Simulation summary

TiNbSi4 in Amm2 by PBE → density of states within about 0.2 eV of the Fermi level 0.413 states/eV per atom
D022 VPt3 in I4/mmm, No. 139 by PW91 (remark: not the ground state) → density of states within about 0.2 eV of the Fermi level 0.922 states/eV per atom, mean Fermi velocity 3.032 10⁵ m/s, spin polarisation near the Fermi level 33.90 %, largest spin moment on one atom 0.715 μB [lab value: VPt3 (phase not stated): ordered moment = 1 μB (for V, 1.7 K, atomically ordered)]
ordered NiSi0.5Ge0.5 in Pmc2_1, No. 26 by PBE → density of states within about 0.2 eV of the Fermi level 0.307 states/eV per atom
Co4HfZrSi4 in C2/m, +2% biaxial strain in the (010) plane by r2SCAN → density of states within about 0.2 eV of the Fermi level 0.433 states/eV per atom, energy relative to the unstrained cell 12.11 meV/atom, mean in-plane stress, positive in tension 7.093 GPa
WMoCo6 in P-6m2 by r2SCAN → density of states within about 0.2 eV of the Fermi level 0.624 states/eV per atom, spin polarisation near the Fermi level 10.69 %, largest spin moment on one atom 0.931 μB
ordered PbGe0.75Sn0.25 in R3m, No. 160 by SCAN → density of states within about 0.2 eV of the Fermi level 0.191 states/eV per atom
tricadmium diphosphide in Pn-3m, No. 224 by PBE+rVV10L (remark: doubtful) → density of states within about 0.2 eV of the Fermi level 0.104 states/eV per atom
Th2AsPTe2 in P-4m2 by PBEsol → density of states within about 0.2 eV of the Fermi level 0.271 states/eV per atom
CoPdGeSi in Pm by rev-vdW-DF2 → density of states within about 0.2 eV of the Fermi level 0.292 states/eV per atom
L12-ordered Fe3Pt, 3 GPa by AM05 → density of states within about 0.2 eV of the Fermi level 1.138 states/eV per atom, mean Fermi velocity 2.997 10⁵ m/s, spin polarisation near the Fermi level -34.76 %, largest spin moment on one atom 2.567 μB [lab value: Fe3Pt (ordered fcc, Pm-3m) at ambient pressure: ordered moment = 2.7 μB (for Fe)]
AgAuSn in I4mm, No. 107 by PBE → density of states within about 0.2 eV of the Fermi level 0.270 states/eV per atom
ZrMoS4 in Cm, No. 8, at the lattice parameters of TiMoS4 by r²SCAN+rVV10 → density of states within about 0.2 eV of the Fermi level 0.436 states/eV per atom
Si7C in P-43m, No. 215, -1.5% equibiaxial strain in (001) by MS2 → density of states within about 0.2 eV of the Fermi level 0.019 states/eV per atom, energy relative to the unstrained cell 6.047 meV/atom, mean in-plane stress, positive in tension -3.607 GPa
ordered Zr0.5Hf0.5Si in P2_1/m, No. 11 by BLYP → density of states within about 0.2 eV of the Fermi level 0.239 states/eV per atom
InBNAs in P3m1, No. 156, at the lattice parameters of InBNP by rev-vdW-DF2 → density of states within about 0.2 eV of the Fermi level 0.377 states/eV per atom
orthorhombic platinum monosilicide in Pnma, No. 62, uniaxial strain ∥ [100]: -1% by PBE → density of states within about 0.2 eV of the Fermi level 0.230 states/eV per atom